Q: What does HSE06 give for lithium holmium selenide (LiHoSe2) [R-3m, no. 166] (remark: 4f levels left out)?
A: The computed band gap Eg is 2.38 eV.

Task: estimate the HSE06 result for potassium magnesium scandium sulfide (KMgScS3) [P21/m, no. 11].
Answer: computed band gap Eg 3.26 eV